Computed values

Compound & Case & Functional & Remark & Net Rh growth per cycle (300 °C) [atoms/nm²] & Net Rh growth per cycle (400 °C) [atoms/nm²] \\
\hline
RhH(PF$_3$)$_4$ + O$_3$ + H$_2$ thermal ALD of Rh on an Rh(111) substrate, reactants dosed in the order listed & doses: 10 Pa for 2 s then 100 Pa for 10 s then 100 Pa for 10 s, with 5 s purges & a mean-field microkinetic model on optB88-vdW//rev-vdW-DF2 (worse than guessing on published processes) & this model missed its lab check; self-limited growth; the precursor alone deposits more if its residues can form a compound; growth that counts as self-limited may still rise with the dose & 22 & 4.0 \\